DFT results

r2SCAN+rVV10 gives a surface Si atom (bonded to 4 O, and to O of the adsorbate; 1.5 Å below the adsorbate-free surface's top heavy atom) beside intact adsorbed Si(OEt)4 on dehydrated a-SiO2 surface carrying free OH groups (1.4 per nm²) alongside strained, exposed Si atoms (adsorption density 0.69 nm⁻²) (remark: one small patch, and a learned potential made the glass; the surface is metastable, as it has a lower form; at best metastable, as a reacted form is lower) a shortest Si–O bond length of 1.69 Å, a max. Si-O bond distance of 1.73 Å and a length of the Si-O bond to the adsorbed species of 1.83 Å.